Computed values

* BaRh2SnGe (space group P4/nmm, tetragonal): DFT-r2SCAN density 8.30 g/cm³, energy above competing phases 81 meV/atom, cohesive energy 4.67 eV/atom, states at Fermi level 0.68 per eV per atom
* Mn2Fe2O5 (space group C2/m, monoclinic): DFT-r2SCAN density 5.11 g/cm³, energy above competing phases 54 meV/atom, cohesive energy 5.11 eV/atom, states at Fermi level 0.09 per eV per atom
* SmGaSb2 (space group C222_1, orthorhombic): DFT-r2SCAN density 6.08 g/cm³, energy above competing phases 460 meV/atom, states at Fermi level 0.41 per eV per atom; vs lab value: SmGaSb2 (orthorhombic, C2221): density 7.467 g/cm³ (single crystal, calculated from lattice parameters, X-ray)
* LiMgHf3F15 (space group Pm), no spin: DFT-r2SCAN density 4.39 g/cm³, cohesive energy 5.60 eV/atom
* KRuO3 (space group Cmcm, orthorhombic): DFT-PBE density 4.54 g/cm³, energy above competing phases 120 meV/atom, cohesive energy 4.53 eV/atom, states at Fermi level 0.53 per eV per atom
* ScCoGe2 (space group Immm, orthorhombic): DFT-PBE density 6.35 g/cm³, energy above competing phases 11 meV/atom, cohesive energy 4.72 eV/atom, states at Fermi level 0.39 per eV per atom
* LiPbOBr (space group Pnma, orthorhombic): r2SCAN+rVV10 density 5.92 g/cm³, cohesive energy 3.78 eV/atom
* CrOCl (space group Pmmn, orthorhombic): r2SCAN+U+rVV10 density 3.62 g/cm³; vs lab value: density 3.5 g/cm³
* FeIr3 (space group I4/mmm, tetragonal): DFT-r2SCAN density 19.05 g/cm³, energy above competing phases 16 meV/atom, cohesive energy 6.61 eV/atom; vs lab value: FeIr3 (chengdeite, Pm-3m): density 19.3 g/cm³ (X-ray density)
* Be2MnO3 (space group Cmc2_1, orthorhombic): r2SCAN+U+rVV10 density 3.95 g/cm³, energy above competing phases 45 meV/atom
* Y3VBe2B12 (space group Pbam, orthorhombic): DFT-r2SCAN density 4.43 g/cm³, cohesive energy 6.06 eV/atom, states at Fermi level 0.17 per eV per atom
* ZnRu2Se4S (space group Pca2_1, orthorhombic): DFT-r2SCAN density 7.09 g/cm³, energy above competing phases 62 meV/atom, cohesive energy 3.97 eV/atom
* Pr2Ti2O5S2 (space group I4/mmm, tetragonal): DFT-r2SCAN density 4.96 g/cm³, energy above competing phases -17 meV/atom
* CaAg6O8 (space group Fm-3m, cubic): DFT-r2SCAN density 5.56 g/cm³, cohesive energy 3.37 eV/atom, states at Fermi level 0.498 per eV per atom
* Na2FeNbO6 (space group R3): DFT-PBE density 3.92 g/cm³, energy above competing phases 46 meV/atom, cohesive energy 5.17 eV/atom
* perovskite RbMnF3 (space group Pm-3m): DFT-r2SCAN density 4.32 g/cm³, energy above competing phases -27 meV/atom, cohesive energy 4.33 eV/atom; vs lab value: density 4.356 g/cm³ (single crystal)
* BaLa2ThSe6 (space group Pmc2_1, orthorhombic): r2SCAN+rVV10 density 6.38 g/cm³, energy above competing phases 37 meV/atom, cohesive energy 5.59 eV/atom
* PbThF6 (space group P321): r2SCAN+rVV10 density 8.12 g/cm³, energy above competing phases 1 meV/atom, cohesive energy 5.61 eV/atom
* Lu2PtAl3 (space group P6_3/mmc, hexagonal): DFT-r2SCAN density 9.45 g/cm³, energy above competing phases 29 meV/atom, cohesive energy 5.05 eV/atom, states at Fermi level 0.65 per eV per atom
* NbBr3 (space group Pmmn, orthorhombic): r2SCAN+D4 density 4.63 g/cm³, energy above competing phases 51 meV/atom
* IrO2F3 (space group C2/m, monoclinic): r2SCAN+D4 density 5.61 g/cm³, energy above competing phases 173 meV/atom
* Ti2Ta2VC5 (space group I4/mmm, tetragonal): DFT-r2SCAN density 9.09 g/cm³, states at Fermi level 0.31 per eV per atom
* MnIn2CrO7 (space group C2/m, monoclinic): r2SCAN+U density 6.41 g/cm³, energy above competing phases 45 meV/atom
* NaAgGa2O4 (space group I-4, tetragonal): r2SCAN+rVV10 density 5.31 g/cm³, energy above competing phases 65 meV/atom, cohesive energy 4.44 eV/atom